Simulation summary

| Compound | Case | Functional | Average AIM (Bader) charge of Zr [e] | Average AIM (Bader) charge of O [e] |
|---|---|---|---|---|
| orthorhombic Pca2₁ ZrO2 | (111) film, biaxial in-plane strain of +3% | r2SCAN+rVV10 | 2.69 | -1.35 |